First-principles data

monoclinic zirconium dioxide, gallium on the zirconium site paired with silicon on the zirconium site, charge 0, spin 1/2, about C1 symmetry, nucleus: Zr with 7 O at 2.04 to 2.36 Å, 2.16 Å from the atom with the most spin
functional: DD-PBE0 on HSE06 geometries
remark: a lower, rearranged state exists; the isotropic part lacks core polarization
axial hyperfine parameter b of ⁹¹Zr (defined by A∥ = a + 2b): -0.47 MHz

HfZrO4 (Pc), W on Hf's site next to interstitial O, polar orthorhombic phase, Hf and Zr in alternate (001) planes, charge -1, spin 1/2, about C1 symmetry, nucleus: Zr with 7 O at 2.05 to 2.28 Å, 3.48 Å from the atom with the most spin
functional: DD-PBE0 on HSE06 geometries
remark: hardly checked against measurements for such a metal; the isotropic part lacks core polarization
axial hyperfine parameter b of ⁹¹Zr (defined by A∥ = a + 2b): -0.94 MHz